DFT results

monoclinic HfO2 in P21/c, Zr on Hf's site next to interstitial O, charge 0, on the O site with 3 Hf at 2.04 to 2.14 Å, atom: O with 1 O at 1.49 Å, 1 Zr at 2.19 Å and 2 Hf at 2.27 to 2.43 Å, part of the defect; HSE06 ΔSCF on r²SCAN geometries (remark: such values missed their lab check); O 1s binding energy minus its site-averaged value in the defect-free lattice: 2.32 eV
amorphous mixed oxide of indium, gallium and zinc in the atomic proportions 2:1:1, O atom (neighbours Ga at 1.87 Å (which has 4 O), Zn at 1.96 Å (4 O), In at 2.21 Å (6 O), In at 2.59 Å (6 O)), quenched, defect-free, sample ID 7; r²SCAN ΔSCF (remark: not checked against measurements; a learned potential made the glass); O 1s core-level shift (CLS) from the mean O binding energy in the pristine film: 0.19 eV